DFT results

- SnGeTe4 (P-3m1): r2SCAN+rVV10 (remark: doubtful: it includes the strain energy of another functional's geometry) energy of formation -0.03 eV per atom
- hexagonal LuYIr6B4 (lutetium yttrium iridium boride) (P6/mmm, #191): PET-OMAD-S (machine-learned potential) energy of formation -0.66 eV per atom